1. Rb2CuCl4 [#64]: optB88-vdW spin contribution to the Cu magnetic moment 0.51 μB
2. BaCuB2O5 [C2]: RPBE spin contribution to the Cu magnetic moment 0.60 μB